First-principles data

Formula	Space group	Case	Theory	Remark	Result
yttrium aluminum garnet (Al5O12Y3)	-	S_O	r²SCAN with HSE06 band edges	an unsure finite-size correction; such peaks were too low in GaN	emission peak energy for radiative electron capture in charge state +4 1.49 eV
InAl7N8	Cm	interstitial As, an ordered alloy	r²SCAN with HSE06 band edges	a lower state may be missing; such peaks were too low in GaN	E_em (radiative h⁺ capture, initial charge 0) 1.66 eV
Pb2ZrTiO6	R3m	Cu on Pb's site, on the 3a site with 9 O neighbours at a mean 2.77 Å	r²SCAN with HSE06 band edges	a charge may not be stable; such peaks were too low in GaN; this method missed its lab check on levels	E_em (radiative h⁺ capture, initial charge -1) 0.84 eV
wurtzite GaN	P63mc	interstitial Au	r²SCAN with HSE06 band edges	a lower state may be missing; such peaks were too low in GaN	E_em (radiative h⁺ capture, initial charge 0) 1.71 eV